Computed values

- Hf1 Mn1 O9 Sr3 Ti1 (P3m1, trigonal), keeping the Ba₃HfTiMnO₉ lattice: GGA-PBEsol (remark: doubtful) hole mass (harmonic mean over directions) 3.171 m_e
- Na2LiRhH6 (P-3m1): GGA-PBEsol hole mass (harmonic mean over directions) 1.400 m_e
- zinc gallium sulfide (Fd3̄m, cubic): SCAN hole mass (harmonic mean over directions) 0.698 m_e
- Cs2MnF2Cl4 (I4/mmm): WC (remark: doubtful) hole mass (harmonic mean over directions) 1.477 m_e
- Fr4 Mg2 Se3 Te1 (Cm, monoclinic): r²SCAN hole mass (harmonic mean over directions) 1.413 m_e
- Al1 B4 N5 (I4̄m2, tetragonal): LAK hole mass (harmonic mean over directions) 0.925 m_e
- Al4 In1 P4 Sb1 (R3m, rhombohedral), +3% biaxial strain parallel to (0001), zero out-of-plane strain: r2SCAN-L hole mass (harmonic mean over directions) 0.305 m_e, energy relative to the unstrained cell 21.36 meV/atom, mean in-plane stress, positive in tension 4.771 GPa
- N2 Rb1 V1 (Fd3̄m, cubic): LDA (remark: doubtful) hole mass (harmonic mean over directions) 0.255 m_e
- LiNbPtZn (F-43m): r²SCAN hole mass (harmonic mean over directions) 0.234 m_e, shear modulus (Hill average) 75.41 GPa, Young's modulus (Hill average) 195.8 GPa, elastic constant C11 210.5 GPa, elastic constant C12 137.3 GPa
- silver gallium disulfide (P3m1, trigonal), uniaxially strained by +3% along [112̄0]: LDA (remark: doubtful) hole mass (harmonic mean over directions) 0.538 m_e
- Ag2 C2 O6 Pb1 (P3̄, trigonal): r²SCAN hole mass (harmonic mean over directions) 3.335 m_e
- Sc4S4TeSe (C2/m): rev-vdW-DF2 hole mass (harmonic mean over directions) 0.324 m_e
- Br2 Cl4 Cs2 S1 (I4/mmm, tetragonal): HLE16 hole mass (harmonic mean over directions) 3.011 m_e
- Cd5 Hg3 S7 Se1 (P3m1, trigonal), keeping the Hg₃Zn₅S₇Se lattice: GGA-PBEsol (remark: doubtful: the gap is so narrow that the bands may be inverted) hole mass (harmonic mean over directions) 0.144 m_e
- PdTe2Br6 (P-1), at 6 GPa: MS-B86bl hole mass (harmonic mean over directions) 0.594 m_e
- Ga2AlB2As5 (P1): GGA-PBEsol (remark: doubtful: the gap is so narrow that the bands may be inverted) hole mass (harmonic mean over directions) 0.339 m_e
- In1 O3 Sn1 (P3̄1m, trigonal): AM05 hole mass (harmonic mean over directions) 0.811 m_e
- Sc2Ti2O7 (Fd-3m): GGA-PBEsol (remark: doubtful) hole mass (harmonic mean over directions) 1.038 m_e
- TlCu2BiCl6 (R-3): r²SCAN (remark: doubtful) hole mass (harmonic mean over directions) 3.716 m_e
- Br12 Na4 Pb3 Sn1 (I4/m, tetragonal): GGA-PBEsol hole mass (harmonic mean over directions) 0.194 m_e
- H1 Lu1 O1 (R3̄m, rhombohedral): GGA-PBEsol hole mass (harmonic mean over directions) 0.741 m_e
- Cs2BaCd2Se4 (C2/m): TASK (remark: doubtful) hole mass (harmonic mean over directions) 1.325 m_e
- C₂₄H₂₈N₂O₄ (C2/c, monoclinic), P = 2 GPa: r2SCAN+D3(BJ) hole mass (harmonic mean over directions) 2.493 m_e
- diindium trisulfide (Cc, monoclinic), uniaxially strained by -3% along [010]: PBEsol+D3 hole mass (harmonic mean over directions) 1.118 m_e
- C₆H₅BrN₂ (P1̄, triclinic): HISS (remark: doubtful) hole mass (harmonic mean over directions) 3.734 m_e
- H2 K1 O3 P1 Se1 (Cm, monoclinic): GGA-PBEsol (remark: doubtful) hole mass (harmonic mean over directions) 4.290 m_e
- SeS (P1), +3% biaxial strain in the (001) plane, other dimensions held: PBEsol+D3(BJ) (remark: doubtful) hole mass (harmonic mean over directions) 0.969 m_e
- C₅H₃I₂N (Fmm2, orthorhombic), P = 2 GPa: AK13 hole mass (harmonic mean over directions) 1.131 m_e
- Ga2 In2 S1 Se3 (Pm, monoclinic), -3.6% (001) biaxial strain: EV93 hole mass (harmonic mean over directions) 0.486 m_e
- Mo1 Se6 W2 (P6̄m2, hexagonal), +1.5% biaxial strain parallel to (0001), zero out-of-plane strain: r2SCAN+D3(BJ) hole mass (harmonic mean over directions) 0.847 m_e, energy relative to the unstrained cell 6.478 meV/atom, mean in-plane stress, positive in tension 3.299 GPa
- CaTiF6 (Fm-3m), +1% biaxial strain in the (001) plane: HSE (remark: doubtful) hole mass (harmonic mean over directions) 4.936 m_e
- SiO2 (Cc): HLE17 (remark: doubtful) hole mass (harmonic mean over directions) 2.687 m_e